Calculated properties

| Crystal | Space group | Method | Bulk modulus [GPa] |
|---|---|---|---|
| CrMn3Al2B4 | Pmm2, orthorhombic | PBEsol | 239 |
| InTiO3 | P-1, triclinic | r2SCAN+U | 187 |